First-principles data

Calculations on interstitial He at the C core of the basal 90° Shockley partial in SiC (space group P63mc, no. 186) (4H polytype, Burgers vector 1/3⟨1-100⟩, line along ⟨11-20⟩, glide plane (0001), core structure: glide set, with the double-period reconstruction, one defect per 12.3 Å of line) with dielectric-dependent r2SCAN hybrid on r2SCAN geometries (remark: the same calculation in r2SCAN missed its lab check in Si) yield a defect–dislocation binding energy for q = 0, positive for attraction of 0.63 eV.